We ran DFT (r2SCAN) on a Zn atom (bonded to 4 O; 3.32 Å from the defect) at an O vacancy holding one H (charge -1; as H on metal; the missing O was bonded to 1 In, 1 Ga and 1 Zn; nearest metals Ga at 1.4 Å, In at 1.7 Å, Zn at 2.2 Å, Zn at 3.3 Å and In at 3.5 Å) in amorphous InGaZnO4 (a-InGaZnO4) (remark: such values missed their lab check; a learned potential made the glass; metals trap two of the electrons, and in HSE06 such forms are almost never as stable as charge +1; the sign means little, as η is near 1) and found that its nuclear quadrupole coupling constant C_Q of ⁶⁷Zn is -15.7 MHz and its EFG tensor asymmetry is 0.94.